Relaxed structures from a DFT study of Zr on Y's site next to Zr on Y's site in Y2O3 (Ia-3); on the Y site with 6 O at a mean 2.28 Å and the Y site with 6 O at a mean 2.28 Å

They can include metastable forms, forms that only their symmetry keeps from distorting, and reference structures, such as a clean host or a free molecule. Many lattices were held, and may come from another functional. Learned potentials proposed many of the starting structures, and made any amorphous part.

A supercell with the defect (96 O, 62 Y and 2 Zr atoms, charge -1, net moment 1 μB), relaxed in HSE06:
160
Lattice="0 -10.6089 -10.6089 -10.6089 10.6089 0 10.6089 0 -10.6089" pbc="T T T"
O 6.791 -6.681 -20.17
O 9.59 -9.214 -19.902
O 1.293 -1.003 -19.838
Y 7.606 -5.3 -18.562
Y -2.297 -0.002 -18.559
Y 0.007 2.637 -18.255
Y 5.287 -2.642 -18.239
O 9.219 -6.364 -17.414
O 3.922 -4.259 -17.404
O 1.366 1.028 -17.4
O 6.342 -6.794 -17.293
O 1.048 -3.817 -17.294
O -1.035 -1.496 -17.29
O 6.781 -3.919 -16.97
O 3.801 -1.381 -16.975
O -1.501 1.375 -16.97
Y 7.925 -7.616 -15.891
Y 0.009 -5.312 -15.907
Y 5.315 -5.326 -15.887
Y 2.659 -3.004 -15.912
Y -2.649 -2.316 -15.918
Y -0.007 0.003 -15.909
Y 5.305 0 -15.91
Y 2.649 2.299 -15.916
O 3.806 -6.721 -14.863
O -1.487 -3.937 -14.871
O 9.124 -3.903 -14.87
O 1.489 -1.381 -14.872
O -3.856 1.359 -14.866
O 3.853 -9.721 -14.494
O 4.258 -3.819 -14.532
O -4.25 -1.511 -14.547
O 6.35 -1.494 -14.525
O 1.041 1.488 -14.532
O -1.045 3.807 -14.536
O 6.688 -6.34 -14.424
O 1.381 -4.257 -14.423
O -1.38 -1.052 -14.425
O 3.923 1.038 -14.418
Y 0 -2.656 -13.61
Y 5.166 -8.059 -13.518
Y -2.307 -5.304 -13.259
Y 3.019 -5.302 -13.254
Y -3 0.001 -13.262
Y 2.298 0.002 -13.262
Y -2.3 5.303 -13.272
Y 7.634 -0.048 -13.22
Zr 2.465 -10.316 -13.028
Y -0.015 -7.948 -12.879
Y -5.318 -2.654 -12.937
Y 5.298 -2.643 -12.905
Y 0.002 2.654 -12.911
O -6.762 -1.053 -12.197
O 1.394 -6.372 -12.111
O -3.931 -4.259 -12.111
O 6.72 -4.216 -12.108
O 3.909 -1.024 -12.095
O -1.36 1.035 -12.106
O 1.393 4.248 -12.092
O 4.345 -6.65 -11.997
O -1.055 -3.812 -11.995
O 1.037 -1.49 -11.991
O -4.179 1.508 -11.997
O 6.362 1.491 -11.978
O 4.268 3.81 -11.988
O -0.98 6.756 -11.997
O -3.868 -1.368 -11.675
O -1.474 3.921 -11.651
O -1.498 -6.683 -11.65
O 3.818 -3.884 -11.649
O 6.736 -1.373 -11.626
O 1.496 1.38 -11.65
O 1.301 -9.298 -11.543
Y 2.749 -7.699 -10.736
Zr 10.482 -0.108 -10.72
Y -5.403 0.115 -10.703
Y -2.587 7.657 -10.673
Y 0.016 -5.317 -10.602
Y 5.329 -5.262 -10.596
Y -2.672 -2.982 -10.62
Y -7.975 -2.289 -10.634
Y 2.646 -2.295 -10.609
Y -0.003 0.002 -10.609
Y 5.289 0.007 -10.602
Y -2.645 2.313 -10.605
Y 7.95 2.303 -10.592
Y 2.655 3.001 -10.608
Y 0.009 5.298 -10.614
O 1.486 -3.923 -9.578
O -1.5 -1.375 -9.579
O -3.794 3.946 -9.555
O 1.505 6.7 -9.563
O -6.809 1.395 -9.47
O 3.806 1.386 -9.55
O -1.454 9.259 -9.545
O -6.405 -1.478 -9.272
O 1.021 -6.802 -9.243
O -4.271 -3.807 -9.24
O 4.251 -1.484 -9.231
O -1.036 1.488 -9.226
O 1.054 3.811 -9.219
O -4.209 6.838 -9.233
O -1.392 -4.255 -9.13
O 1.373 -1.041 -9.111
O -3.94 1.065 -9.14
O 6.685 1.054 -9.105
O -6.669 4.255 -9.15
O 3.925 4.267 -9.12
O -1.356 6.375 -9.126
Y -0.007 -2.659 -8.307
Y -5.304 2.661 -8.295
Y 5.299 2.657 -8.297
Y 0.012 7.962 -8.305
Y 2.304 -5.34 -7.992
Y -7.642 0.009 -7.974
Y -2.319 0.008 -7.967
Y -2.982 5.323 -7.967
Y 2.307 5.302 -7.951
Y 2.996 -0.009 -7.948
Y -0.001 2.647 -7.6
Y -5.302 7.942 -7.623
O -3.938 -1.042 -6.804
O 1.383 1.053 -6.769
O -1.37 4.268 -6.794
O -6.677 6.32 -6.821
O -3.914 9.543 -6.808
O 1.037 -3.844 -6.709
O -1.053 -1.484 -6.705
O -6.354 1.486 -6.667
O 4.261 1.487 -6.683
O -4.246 3.814 -6.682
O 3.82 -1.404 -6.379
O -1.488 1.386 -6.356
O -9.126 3.901 -6.364
O 1.493 3.913 -6.335
O -3.812 6.678 -6.348
Y -0.002 -5.303 -5.306
Y -2.655 -2.3 -5.316
Y 0.031 -0.036 -5.285
Y 2.653 2.275 -5.293
Y -2.652 2.989 -5.306
Y -5.308 5.298 -5.316
Y -7.98 7.602 -5.309
Y -5.304 10.576 -5.324
O 1.421 -1.453 -4.362
O -3.808 1.37 -4.25
O -6.792 3.911 -4.263
O -1.401 -1.012 -3.869
O -1.028 3.79 -3.922
O -6.345 6.776 -3.936
O 1.146 1.42 -3.775
O -3.918 4.253 -3.813
O -9.231 6.332 -3.807
Y -0.003 -2.562 -2.986
Y -5.294 2.641 -3
Y -7.612 5.301 -2.665
O -1.382 1.053 -1.441
O -9.499 9.297 -1.403
O -6.803 6.69 -1.054
Y -5.31 5.31 -0.006
